First-principles data

tetragonal SrCo2As2 (I4/mmm); SCAN; magnetic moment per atom: 0.25 μB/atom
tetragonal NbTi2AlB (P4/mmm); DFT (LDA); V/N: 15.1 Å3/atom
tetragonal NOBrF4 (I4cm), 3 GPa; vdW-DF-cx; lowest optical-branch frequency at the BZ center (negative for an imaginary mode): 66.12 cm⁻¹
tetradymite Bi2Te2S, applied [1-100]–[0001] shear of +3.38%; DFT (LDA); lowest optical-branch frequency at the BZ center (negative for an imaginary mode): 37.97 cm⁻¹
rhombohedral ordered Cs0.5Li0.5H (R3m); DFT-r2SCAN; V/N: 19.1 Å3/atom
ilmenite-type ZnGeO3 (R-3), +2.4% biaxial strain in the (0001) plane, other dimensions held; DFT-PBEsol (remark: without LO-TO splitting); top zone-centre optical mode: 638 cm⁻¹
InMoO4F (C2/m), at 3 GPa; DFT-r2SCAN; V/N: 14.9 Å3/atom
K3Ag3P2 (R-3m); DFT-PBEsol; single-crystal elastic constant C13: 20.18 GPa; single-crystal elastic constant C33: 55.94 GPa; single-crystal elastic constant C44: 12.81 GPa; ν_VRH: 0.313; vL (polycrystal): 3.340 km s⁻¹; transverse sound velocity vt of the polycrystalline aggregate: 1.742 km s⁻¹
trigonal KRhS2 (P-3m1); DFT-PBEsol; lowest optical-branch frequency at the BZ center (negative for an imaginary mode): 102.5 cm⁻¹
CdZn3Te4 (Pm); DFT-PBEsol (remark: doubtful); low-frequency dielectric constant: 11.2
tetragonal Sr2Cu2GeSi (P4mm); DFT-PBEsol; basal-plane resistivity scaling figure of merit (ρ0λ): 11.85 10⁻¹⁶ Ω m²; (ρλ)_c: 87.11 10⁻¹⁶ Ω m²; ν_VRH: 0.231; vL (polycrystal): 4.188 km s⁻¹; transverse sound velocity vt of the polycrystalline aggregate: 2.476 km s⁻¹; θD from the mean sound velocity: 294.1 K
Bi4SSe3Te2 (R3m); MACE-MPA-0+D3(BJ) (machine-learned potential); V/N: 29.7 Å3/atom